We ran r2SCAN meta-GGA on CaMo₆S₈ in R3̄, #148 and found that its phonon cutoff energy is 54 meV. We ran r²SCAN+U+rVV10 and HSE06 on MoOF in P3m1, #156 (remark: signs depend on the cell's orientation) and found that its piezoelectric charge coefficient d15 is 7.8 pC/N, its piezoelectric charge coefficient d22 is -1.1 pC/N, its piezoelectric charge coefficient d31 is -0.1 pC/N and its piezoelectric charge coefficient d33 is 6.0 pC/N.